According to HSE06, Cs2PtTe2 (Immm, No. 71) (remark: doubtful: it includes the strain energy of another functional's geometry) has a formation energy per atom of -0.98 eV atom⁻¹.

According to PET-OMAD-S (machine-learned potential), BeAg2SiS4 (P1, No. 1) has a transverse elastic wave velocity in the polycrystal of 2.321 km s⁻¹ and a Debye characteristic temperature from elastic data of 293.3 K.

According to Tersoff (force field), zinc-blende SiGe has a V/N of 21.3 A^3/atom.

At the HSE06 level, KRb5Ag2Br4 (C2/m, No. 12) (-2.25% uniaxial strain along [100]) (remark: doubtful) shows a direction-averaged hole mass mh (harmonic mean) of 1.326 m0.